r²SCAN gives the sodium magnesium arsenide NaMgAs (P4/nmm) a mean phonon frequency (Na) of 123 cm-1, a mean phonon frequency (Mg) of 248 cm-1 and a mean phonon frequency (As) of 137 cm-1. r²SCAN predicts that BaSeO3 (P21/m) has a mean phonon frequency (Ba) of 95 cm-1, a mean phonon frequency (Se) of 254 cm-1 and a mean phonon frequency (O) of 394 cm-1.